{"formula": "β-Ga2O3 (C2/m) with Ta on 4.17% of the Ga sites (1.6×10²¹ cm⁻³)", "case": "periodic array of neutral dopants, site beside 6 O, at the undoped r2SCAN lattice, site symmetry m, no spin-orbit coupling", "xc": "LAK on r²SCAN geometries", "remark": "not checked against measurements", "mean energy of the lowest majority-spin Ta d level in the conduction band above the valence band edge [eV]": 3.41, "bottom edge of the lowest Ta d level (majority spin) in the CB relative to the VBM [eV]": 3.31, "upper edge of the lowest majority-spin Ta d band in the conduction band, above the VBM [eV]": 3.46, "occupancy of the lowest majority-spin Ta d level in the conduction band [%]": 100, "share on Ta of the lowest majority-spin Ta d level in the conduction band [%]": 77}